Computed values

Crystal  Space group  Case  Method  Remark  Result
amorphous SiO2 film surface with an areal OH density of 4.1/nm²  -  H2 adsorbed on a full inhibitor layer of hexamethyldisilazane (bound by SiMe3(NHSiMe3) + H* → SiC3H9* + SiC3H11N; 2.8 per nm²), slab cell with a surface area of 1.45 nm²  transition-state theory on HSE06-D3(BJ)//r2SCAN+rVV10  r2SCAN+rVV10 missed its lab check on layers' densities and losses; one patch of a glass that a learned potential made; the slab has a lower form  log10 k_des (k_des in s⁻¹) for desorption of the intact molecule at 150 °C 11.7; log10 k_des (k_des in s⁻¹) for desorption of the intact molecule at 250 °C 11.7; log10 k_des (k_des in s⁻¹) for desorption of the intact molecule at 350 °C 11.6; log10 k_des (k_des in s⁻¹) for desorption of the intact molecule at 450 °C 11.5
elementary step CF2O* + * → CF2* + O* on Cu(111)  -  -  RPBE//rev-vdW-DF2  not checked against measurements  surface reaction energy ΔE, each adsorbate in its own cell 1.87 eV
the gas-phase dissociative electron attachment e⁻ + MoF5(NH2) → MoF4(NH2) + F⁻  -  -  CCSD(T)//ωB97X-D3(BJ)  not checked against measurements; some of this molecule's thresholds have a large triples correction  0 K thermochemical limit for the reaction -0.12 eV
amorphous InGaZnO4 (cooled at 3 K/ps)  -  O atom (bonded to 1 Ga and 2 Zn; 2.00 Å from the defect) at interstitial H (charge +1; as a hydroxyl; nearest metals Zn at 2.4 Å, In at 2.6 Å, In at 2.7 Å, Zn at 2.9 Å and Zn at 3.0 Å)  DFT-r2SCAN  not checked against measurements; a learned potential made the glass; without the cell's charged background, about 0.2 eV higher per unit of positive charge; with the core hole its sign may differ  initial-state O 1s core-level shift (CLS) from the mean O binding energy in the defect-free film 0.40 eV; O 1s BE shift (initial state only, same atom, defective minus pristine) 0.27 eV
the reaction cyclo[CH2CH2CH2CHCH]* → cyclo[CH2CH2CHCHCH]* + H* on Ru/Si-terminated CsCl-type RuSi(110)  -  -  harmonic transition-state theory on RPBE//rev-vdW-DF2  -  300 °C reverse rate constant per site at unit coverages, log10(k/s⁻¹) 8.1; log10 of the reactive sticking probability at 300 °C -15.1
N located at the Σ7 (0001) twist grain boundary of hcp Ru  -  minimum-energy interstitial configuration, one solute per 1.33 nm²  DFT-r2SCAN  this method missed its lab check  E_seg relative to an interstitial site in bulk Ru (negative if bound) -1.51 eV
the gas-phase dissociative ionization e⁻ + GeF2Br → GeFBr + F⁺ + 2 e⁻  -  -  PBE0-D3(BJ)//ωB97X-D3(BJ)  not checked against measurements  0 K thermochemical limit for the reaction 20.52 eV
diamond cubic Si  Fd-3m  Au on Si's site next to B on Si's site, charge +1, spin 1/2, about C3v symmetry, nucleus: Si with 1 B at 2.06 Å and 3 Si at 2.38 to 2.39 Å, 2.06 Å from the atom with the most spin, mean of 3 alike  DFT-HSE06  sensitive to the k-mesh; rough, as it's sensitive to the k-mesh; the isotropic part lacks core polarization  ²⁹Si A-tensor principal component of least magnitude 13.2 MHz; median-magnitude eigenvalue of A(²⁹Si) 15.4 MHz; silicon-29 hyperfine interaction along the principal axis of strongest coupling 16.8 MHz
the gas-phase dissociative electron attachment e⁻ + NiHCl → NiH + Cl⁻  -  -  ωB97M-V//ωB97X-D3(BJ)  not checked against measurements  0 K thermochemical limit for the reaction -0.20 eV
amorphous HfO2 film surface with an areal OH density of 6.7/nm²  -  full inhibitor layer of phenylphosphonic acid (bound by PhPO3H2 + OH* → PC6H5O3* + H* + H2O), 1.19 nm² supercell, coverage of 3.3 molecules/nm²  ωB97M-V//r2SCAN+rVV10  r2SCAN+rVV10 missed its lab check on layers' densities and losses; one patch of a glass that a learned potential made; the first product reacted further  mean ΔE_rxn per molecule -1.87 eV; reaction energy for returning the most weakly bound molecule to the layer -1.18 eV
F substituting for one Al atom at a depth of 4.7 Å in Al-terminated θ-CuAl2(001)  -  relaxed F position: off-site  BEEF-vdW on rescaled rev-vdW-DF2 geometries  the same calculation in rev-vdW-DF2 missed its lab check on pure metals  incorporation energy of F in place of Al (F supplied by gaseous HF minus ½ H2, displaced atom going to crystalline Al) 0.32 eV
amorphous MoO3 with 4.1 OH per nm² (a model of molybdenum's native oxide)  -  tetrakis(dimethylamido)hafnium adsorbed on a full inhibitor layer of ethanol (bound by EtOH + OH* → C2H5O* + H2O; 3.4 per nm²), 1.46 nm² cell, gas at 10 Pa  transition-state theory on r2SCAN+rVV10  not checked against measurements; one patch of a glass that a learned potential made; with estimated vibrations  lg θeq for molecular adsorption at 250 °C, with no reactions considered -0.1